Computed values

## In2STe2 (space group Imm2)
PET-OMat-S (machine-learned potential) results
formation energy: -0.4 eV/atom

## BaMg4Ge2Si (space group P4/mmm)
SevenNet-l3i5 (machine-learned potential) results
elastic constant C44: 21.50 GPa
Poisson's ratio (Hill average): 0.300
longitudinal speed of sound in a polycrystal: 4.538 km/s
transverse speed of sound in a polycrystal: 2.425 km/s
elastic Debye temperature: 280.8 K

## osmium dinitride (space group Pnnm)
HSEsol results
lowest optical phonon at the zone centre (negative if imaginary): 183.6 cm⁻¹

## OsO4 (space group I-42m)
HSE06+D3 results
remark: doubtful: two programs disagree under rVV10
mean distance to the nearest neighbour: 1.701 Å
shortest distance from O to its first shell of neighbours: 1.701 Å
longest distance from O to its first shell of neighbours: 1.701 Å

## LiCuZnSnS2Se2 (space group P1)
r²SCAN results
mean distance from Li to its 4 nearest neighbours: 2.452 Å

## KLiMgSe2 (space group I-4m2)
GGA-PBEsol results
calculated smallest direct gap: 2.568 eV

## HfCo3Al2 (space group P4/mmm)
PBEsol+SOC results
density of states within about 0.2 eV of the Fermi level: 0.536 states/eV per atom

## Rh2CuNi3 (space group Cmmm)
DFT-LDA results
net magnetic moment: 0.2 μB/atom

## ScZr2Al (space group I4/mmm)
HSE results
calculated band gap: 0.0 eV

## MnCo4Ga3 (space group R-3m)
DFT-LDA results
remark: doubtful: it includes the strain energy of another functional's geometry
formation energy: -0.3 eV/atom

## Mo3WO12 (space group P1)
PET-MAD-S 1.6 (machine-learned potential) results
lowest optical phonon at the zone centre (negative if imaginary): 63.55 cm⁻¹

## brownmillerite-type Sr2In2O5, +2.4% biaxial strain parallel to (100), zero out-of-plane strain
DD-PBE0 results
calculated smallest direct gap: 2.993 eV

## Cd3HgSe2STe (space group Cm)
HSE results
calculated band gap: 0.8 eV

## VMoIrAu (space group Pmmm)
GGA-PBEsol results
calculated band gap: 0.0 eV

## ScAl2BN4 (space group Pm)
GGA-PBEsol results
formation energy: -1.2 eV/atom

## Cu3Al (space group I4/mmm)
GGA-PBEsol results
formation energy: -0.2 eV/atom
experimental value: Cu3Al (phase not stated): formation enthalpy = -16.8 kcal/mol (298 K)